Computed values

Formula & Space group & Method & Formation energy of a compound per Cd atom by the RPA [eV] \\
\hline
B2 ScCd & Pm-3m & derived from the RPA on formation and cohesion (on PBEsol's orbitals) & -0.67 \\